[HSE06] AlN, Pd_Al, charge -2, spin 1/2, about Cs symmetry, nucleus: Al with 4 N at 1.81 to 1.91 Å, 3.2 Å from the atom with the most spin (remark: the isotropic part lacks core polarization): isotropic hyperfine parameter a for ²⁷Al = 2.79 MHz, b(²⁷Al) = (A∥ − A_iso)/2 = 0.49 MHz